According to HSE06, the (10-10) surface of Ba2MgH6 in P-3m1 (ending in BaH over 2 H, from the bulk band edges) has an EA of -0.31 eV.